DFT results

The band of the Hf-Cl stretch of Cl bonded to Hf (the lower in wavenumber of 2 such; one mode per cell) at the reacting site after the step N-H* + HfCl4 → N-HfCl3* + HCl on (10-10) face of beta-Si3N4 carrying 4.5 NH2 sites and 4.5 NH sites per nm² (1.3 nm² cell) was studied in rev-vdW-DF2 (remark: such values missed their lab check in r2SCAN+rVV10; the product may have lower forms; less sure, as it couples to atoms that were held), where its harmonic wavenumber equals 296 cm-1.
The band of the umbrella of CH3 bonded to Pt (the lower in wavenumber of 2 such; 2 modes per cell) at the reacting site after the step Pt(MeCp)Me3 → C9H15Pt* + H* (Pt(MeCp)Me3 dissociates at a C-H bond of the ring's methyl) on Ru(0001) with no preadsorbed species (1.0 nm² cell) was studied in r2SCAN+rVV10 (remark: such values missed their lab check in r2SCAN+rVV10; the product may have lower forms), where its harmonic wavenumber (intensity-weighted mean) equals 1239 cm-1 and its harmonic wavenumber with D in place of H equals 950 cm-1.